Simulation summary

stannite-type Ag2S4SnZn was studied in r²SCAN+rVV10, where its r2SCAN phonon thermal conductivity in the a direction at 300 K from Boltzmann transport theory equals 1.41 W/(m·K), its b-axis κ_l at T = 300 K obtained by solving the BTE with the r²SCAN functional equals 1.41 W/(m·K), its lattice thermal conductivity κ_L in the c direction at 300 K from the phonon BTE with the r2SCAN functional equals 0.66 W/(m·K), its phonon MFP at 50% of cumulative κ_L at 300 K from the Boltzmann transport equation with r2SCAN equals 5.8 nm, its isotopically pure average lattice thermal conductivity at 300 K (r2SCAN, BTE) equals 1.17 W/(m·K) and its relative weight of four-phonon processes in the scattering of heat-conducting phonons at 300 K (r2SCAN Boltzmann transport) equals 32.3 %.
Within r²SCAN+rVV10, tetragonal Ga4Sb2SnTe (space group No. 121) is found to have a r2SCAN phonon thermal conductivity in the a direction at 300 K from Boltzmann transport theory of 14.96 W/(m·K), a b-axis κ_l at T = 300 K obtained by solving the BTE with the r²SCAN functional of 14.96 W/(m·K), a lattice thermal conductivity κ_L in the c direction at 300 K from the phonon BTE with the r2SCAN functional of 13.39 W/(m·K), a phonon MFP at 50% of cumulative κ_L at 300 K from the Boltzmann transport equation with r2SCAN of 194.3 nm, an isotopically pure average lattice thermal conductivity at 300 K (r2SCAN, BTE) of 14.69 W/(m·K) and a relative weight of four-phonon processes in the scattering of heat-conducting phonons at 300 K (r2SCAN Boltzmann transport) of 12.4 %.
In3AlO6 (space group R-3) was studied in DFT (r2SCAN), where its r2SCAN phonon thermal conductivity in the a direction at 300 K from Boltzmann transport theory equals 13.62 W/(m·K), its b-axis κ_l at T = 300 K obtained by solving the BTE with the r²SCAN functional equals 13.62 W/(m·K), its lattice thermal conductivity κ_L in the c direction at 300 K from the phonon BTE with the r2SCAN functional equals 11.24 W/(m·K), its phonon MFP at 50% of cumulative κ_L at 300 K from the Boltzmann transport equation with r2SCAN equals 129.5 nm, its isotopically pure average lattice thermal conductivity at 300 K (r2SCAN, BTE) equals 12.83 W/(m·K) and its relative weight of four-phonon processes in the scattering of heat-conducting phonons at 300 K (r2SCAN Boltzmann transport) equals 2.7 %.
rhombohedral Al3B4NdO12 was studied in DFT (r2SCAN), where its r2SCAN phonon thermal conductivity in the a direction at 300 K from Boltzmann transport theory equals 10.12 W/(m·K), its b-axis κ_l at T = 300 K obtained by solving the BTE with the r²SCAN functional equals 10.12 W/(m·K), its lattice thermal conductivity κ_L in the c direction at 300 K from the phonon BTE with the r2SCAN functional equals 9.33 W/(m·K), its phonon MFP at 50% of cumulative κ_L at 300 K from the Boltzmann transport equation with r2SCAN equals 22.9 nm, its isotopically pure average lattice thermal conductivity at 300 K (r2SCAN, BTE) equals 10.02 W/(m·K) and its relative weight of four-phonon processes in the scattering of heat-conducting phonons at 300 K (r2SCAN Boltzmann transport) equals 8.5 %.
monoclinic Cd2P3SbSn2 (space group No. 5) was studied in r²SCAN+rVV10, where its r2SCAN phonon thermal conductivity in the a direction at 300 K from Boltzmann transport theory equals 8.31 W/(m·K), its b-axis κ_l at T = 300 K obtained by solving the BTE with the r²SCAN functional equals 7.64 W/(m·K), its lattice thermal conductivity κ_L in the c direction at 300 K from the phonon BTE with the r2SCAN functional equals 9.17 W/(m·K), its phonon MFP at 50% of cumulative κ_L at 300 K from the Boltzmann transport equation with r2SCAN equals 263.5 nm, its isotopically pure average lattice thermal conductivity at 300 K (r2SCAN, BTE) equals 8.61 W/(m·K) and its relative weight of four-phonon processes in the scattering of heat-conducting phonons at 300 K (r2SCAN Boltzmann transport) equals 15.2 %.
Within DFT (r2SCAN), monoclinic CuHfRbSe3 (space group No. 11) is found to have a r2SCAN phonon thermal conductivity in the a direction at 300 K from Boltzmann transport theory of 0.78 W/(m·K), a b-axis κ_l at T = 300 K obtained by solving the BTE with the r²SCAN functional of 2.29 W/(m·K), a lattice thermal conductivity κ_L in the c direction at 300 K from the phonon BTE with the r2SCAN functional of 0.85 W/(m·K), a phonon MFP at 50% of cumulative κ_L at 300 K from the Boltzmann transport equation with r2SCAN of 19.1 nm, an isotopically pure average lattice thermal conductivity at 300 K (r2SCAN, BTE) of 1.42 W/(m·K) and a relative weight of four-phonon processes in the scattering of heat-conducting phonons at 300 K (r2SCAN Boltzmann transport) of 11.2 %.
NaYSiO4 (space group Pnma) was studied in DFT (r2SCAN), where its r2SCAN phonon thermal conductivity in the a direction at 300 K from Boltzmann transport theory equals 4.54 W/(m·K), its b-axis κ_l at T = 300 K obtained by solving the BTE with the r²SCAN functional equals 6.41 W/(m·K), its lattice thermal conductivity κ_L in the c direction at 300 K from the phonon BTE with the r2SCAN functional equals 5.49 W/(m·K), its phonon MFP at 50% of cumulative κ_L at 300 K from the Boltzmann transport equation with r2SCAN equals 27.0 nm, its isotopically pure average lattice thermal conductivity at 300 K (r2SCAN, BTE) equals 5.51 W/(m·K) and its relative weight of four-phonon processes in the scattering of heat-conducting phonons at 300 K (r2SCAN Boltzmann transport) equals 6.0 %.
CdAlSbSe (space group R3m) was studied in r²SCAN+rVV10, where its r2SCAN phonon thermal conductivity in the a direction at 300 K from Boltzmann transport theory equals 9.37 W/(m·K), its b-axis κ_l at T = 300 K obtained by solving the BTE with the r²SCAN functional equals 9.37 W/(m·K), its lattice thermal conductivity κ_L in the c direction at 300 K from the phonon BTE with the r2SCAN functional equals 7.72 W/(m·K), its phonon MFP at 50% of cumulative κ_L at 300 K from the Boltzmann transport equation with r2SCAN equals 71.8 nm, its isotopically pure average lattice thermal conductivity at 300 K (r2SCAN, BTE) equals 9.01 W/(m·K) and its relative weight of four-phonon processes in the scattering of heat-conducting phonons at 300 K (r2SCAN Boltzmann transport) equals 19.5 %.